Calculated properties

Compound & Case & Theory & Remark & Result \\
\hline
fcc Al Σ7 (321)[$\bar{1}$11] symmetrical tilt boundary containing Cu & one solute atom per 1.19 nm² & PBEsol & only its sign in r2SCAN was checked against measurements & Rice-Wang change in the work of separation per solute atom (negative if embrittling) (solute at its most stable site on either fracture surface) 0.29 eV \\
Cl solute atom at the [1$\bar{1}$0]-axis Σ11 symmetric tilt CSL boundary on the (113) plane of fcc Rh & one solute atom per 0.84 nm² & PBEsol & only its sign in r2SCAN was checked against measurements & Rice-Wang change in the work of separation per solute atom (negative if embrittling) (solute at its most stable site on either fracture surface) -4.38 eV \\
Ti at the [1$\bar{2}$10](10$\bar{1}$2) STGB in hcp Ru (tilt axis [1$\bar{2}$10], boundary plane (10$\bar{1}$2)) & one solute atom per 0.69 nm² & r²SCAN & only its sign was checked against measurements & Rice-Wang change in the work of separation per solute atom (negative if embrittling) (solute left where the cleavage finds it) -0.07 eV; change in the work of separation per area (solute left where the cleavage finds it) -0.02 J/m² \\
W impurity at the bcc-Mo Σ11(113)[1$\bar{1}$0] STGB & one solute atom per 0.99 nm² & RPBE & only its sign in r2SCAN was checked against measurements & Rice-Wang change in the work of separation per solute atom (negative if embrittling) (solute at its most stable site on either fracture surface) -0.02 eV \\
W substituting for Al at the Σ3 (112)[1$\bar{1}$0] symmetric tilt grain boundary in IrAl with the CsCl structure & one solute atom per 0.88 nm² & r²SCAN & not checked against measurements & Rice-Wang change in the work of separation per solute atom (negative if embrittling) (solute at its most stable site on either fracture surface) -1.20 eV; change in the work of separation per area (solute at its most stable site on either fracture surface) -0.22 J/m²; free-surface segregation energy from a substitutional site in bulk IrAl (negative if bound) (solute at its most stable site on either fracture surface) -2.73 eV \\
interstitial H segregated to the RhAl(110)/α-quartz SiO$_2$(0001) interface with O termination of the SiO$_2$ & one solute atom per 1.25 nm², matched at 10:6 surface cells, rotated by 0°, SiO2 strained by 0.9% and -1.1% & PBEsol & the same calculation in r2SCAN missed its lab check; an idealized interface, with no sites tried inside the SiO2; the partner has distorted; the conductor would break within itself first; the fracture surfaces are metastable; the bare oxygen-rich face may have a lower form & Rice-Wang change in the work of separation per solute atom (negative if embrittling) (solute on the RhAl fracture surface) -0.11 eV \\
N at the coincidence interface of Rh(111) with N-terminated wurtzite AlN(000-1) & one solute atom per 0.75 nm², matched at 4:3 surface cells, rotated by 30°, AlN strained by -0.1% and -0.1% & RPBE & the same calculation in r2SCAN missed its lab check; an idealized interface, with no sites tried inside the AlN; includes a transfer of charge that parted faces wouldn't have & Rice-Wang change in the work of separation per solute atom (negative if embrittling) (solute on the AlN fracture surface) -2.00 eV \\
Cl at the coincidence interface of Rh(111) with β-Si3N4(0001) & one solute atom per 1.56 nm², matched at 25:3 surface cells, rotated by 30°, Si3N4 strained by 2% and 2% & PBEsol & the same calculation in r2SCAN missed its lab check; an idealized interface, with no sites tried inside the Si3N4; includes a transfer of charge that parted faces wouldn't have & Rice-Wang change in the work of separation per solute atom (negative if embrittling) (solute on the Si3N4 fracture surface) -2.36 eV \\
As on the Si site at the (011) twin boundary in C54 TiSi$_2$ & one solute atom per 1.13 nm², with a the shortest axis and c the longest & r²SCAN & not checked against measurements & Rice-Wang change in the work of separation per solute atom (negative if embrittling) (solute at its most stable site on either fracture surface) -1.04 eV; change in the work of separation per area (solute at its most stable site on either fracture surface) -0.15 J/m²; free-surface segregation energy from a substitutional site in bulk TiSi2 (negative if bound) (solute at its most stable site on either fracture surface) -1.05 eV \\
F impurity at the coincidence interface of (111)-oriented Rh and (0001)-oriented Ti & one solute atom per 1.00 nm², matched at 16:13 surface cells, rotated by 13.9°, Ti strained by 1.6% and 1.6% & RPBE & the same calculation in r2SCAN missed its lab check; an idealized interface, with no sites tried inside the Ti; a lower structure may exist; the conductor would break within itself first & Rice-Wang change in the work of separation per solute atom (negative if embrittling) (solute on the Rh fracture surface) 0.53 eV \\
cobalt at the coincidence interface of rhodium (111) with silicon-terminated 3C-SiC(111) & one solute atom per 0.75 nm², matched at 4:3 surface cells, rotated by 30°, SiC strained by 0.7% and 0.7% & r²SCAN & this method missed its lab check; an idealized interface, with no sites tried inside the SiC; may not be fully relaxed; the conductor would break within itself first & Rice-Wang change in the work of separation per solute atom (negative if embrittling) (solute on the Rh fracture surface) -0.19 eV; change in the work of separation per area (solute on the Rh fracture surface) -0.04 J/m² \\
F at the coherent interface of W(001) with TiN(001) & one solute atom per 0.80 nm², matched at 1:1 surface cells, rotated by 0°, TiN strained by 5.9% and 5.9% & PBEsol & the same calculation in r2SCAN missed its lab check; an idealized interface, with no sites tried inside the TiN; a lower, rearranged form isn't counted & Rice-Wang change in the work of separation per solute atom (negative if embrittling) (solute on the W fracture surface) -4.66 eV \\
S segregated at the Σ9 (221)[1$\bar{1}$0] symmetric tilt grain boundary in fcc Ir & one solute atom per 0.89 nm² & r²SCAN & only its sign was checked against measurements & Rice-Wang change in the work of separation per solute atom (negative if embrittling) (solute left where the cleavage finds it) -2.33 eV; change in the work of separation per area (solute left where the cleavage finds it) -0.42 J/m² \\
Th at the coincidence interface of Ir(111) with bcc Ta(110) & one solute atom per 0.77 nm², matched at 6:5 surface cells, rotated by 19.5°, Ta strained by 0.8% and -1.3% & RPBE & the same calculation in r2SCAN missed its lab check; an idealized interface, with no sites tried inside the Ta; the conductor would break within itself first & Rice-Wang change in the work of separation per solute atom (negative if embrittling) (solute on the Ta fracture surface) 0.04 eV \\
Cl substituting for Co at the coincidence interface of Si-terminated CoSi2(111) with Ti(0001) & one solute atom per 0.86 nm², matched at 7:12 surface cells, rotated by 10.9°, Ti strained by -2.2% and -2.2% & RPBE & the same calculation in r2SCAN missed its lab check; an idealized interface, with no sites tried inside the Ti; the partner has distorted; the fracture surfaces are metastable; a lower, rearranged form isn't counted; the interface was relaxed in a higher electronic state; the conductor would break within itself first & Rice-Wang change in the work of separation per solute atom (negative if embrittling) (solute on the CoSi2 fracture surface) -3.15 eV \\
Cu replacing Sc at the coincidence heterointerface of Al$_3$Sc(111) and the Ti-terminated (111) face of TiN & one solute atom per 0.87 nm², matched at 1:4 surface cells, rotated by 0°, TiN strained by -3.4% and -3.4% & r²SCAN & this method missed its lab check; an idealized interface, with no sites tried inside the TiN; the conductor would break within itself first & Rice-Wang change in the work of separation per solute atom (negative if embrittling) (solute on the TiN fracture surface) 1.47 eV; change in the work of separation per area (solute on the TiN fracture surface) 0.27 J/m² \\